We ran DFT-HSE06 on Cu2MgSnSSe3 (Cm) (at the lattice parameters of Cu2CdSnSSe3) and found that its calculated band gap is 1.1 eV.
We ran DFT-HSE06 on GaVO4 (gallium vanadium oxide) (I41/a) (remark: doubtful: it relaxed to a cell whose proportions differ from the given one's by over 8%) and found that its incompressibility is 38 GPa.
We ran DFT-r2SCAN on monoclinic HfMo2O8 (C2/c) ((001) plane strained biaxially by +1%) and found that its atomic volume is 13 A^3/atom.
We ran DFT-PBEsol on MgZnSSe (P63mc) (remark: without LO-TO splitting) and found that its top zone-centre optical mode is 357 cm^-1.